| crystal | space group | functional | remark | magnetization M [Bohr magnetons per atom] |
|---|---|---|---|---|
| strontium rhodium boride (Sr₂Rh₅B₄) | Fmmm | PBE | - | 0.00 |
| GeIrS | P21/c | r2SCAN | - | 0.00 |
| Ta4RhB4 | C2/m | PBE | - | 0.00 |
| lithium zinc iron fluoride (LiZnFeF₆) | P4₂nm | r2SCAN+U | - | 0.00 |
| barium thorium sulfide (BaThS₆) | Pm3̄ | HSE06 | - | 0.00 |
| PtIn6Ge2O9 | Fm-3m | PBE | - | 0.00 |
| lanthanum manganese carbide (LaMn₂C₂) | I4/mmm | r2SCAN | - | 0.64 |
| hafnium manganese silicide (Hf₂MnSi₂) | P4/mbm | r2SCAN | - | 0.52 |
| rhenium ruthenium boride (Re₅RuB₂) | Cm | r2SCAN | - | 0.00 |
| CsCoO2 | I-42d | r2SCAN+U+rVV10 | - | 0.00 |
| Ba₄Co₂S₄I₅ | I4/m | r2SCAN+rVV10 | the magnetic order is undecided | 0.07 |
| tin molybdenum oxide (Sn₂Mo₃O₈) | P3m1 | r2SCAN+rVV10 | - | 0.00 |
| yttrium rhenium silicide (YReSi) | P6̄2m | r2SCAN | - | 0.21 |
| KAgPdF6 | P312 | r2SCAN | - | 0.00 |
| iron cobalt germanide (Fe₃Co₃Ge₂) | P4̄m2 | r2SCAN | - | 1.40 |
| AgInGeS₄ | I4̄ | r2SCANh | - | 0.00 |
| barium lutetium tungsten oxide (Ba₃Lu₂W₂O₁₂) | P4̄m2 | r2SCAN | - | 0.00 |
| intermetallic Lu₂YPt₂ | P3m1 | r2SCAN | - | 0.00 |
| tetragonal zircon BiVO₄ | I4₁/amd | r2SCAN+U | - | 0.00 |
| CeNiGeN | P4/nmm | r2SCAN | - | 0.00 |
| sodium beryllium arsenide (Na₂Be₅As₄) | Imm2 | PBE | - | 0.00 |
| lanthanum magnesium silicide (La₂MgSi₂) | P4/mbm | r2SCAN | - | 0.00 |
| gadolinium rhodium tin boride (GdRh₆SnB₂) | Fm3̄m | r2SCAN | - | 0.64 |
| lithium technetium bromide (Li₂TcBr₆) | P312 | r2SCAN+rVV10 | - | 0.00 |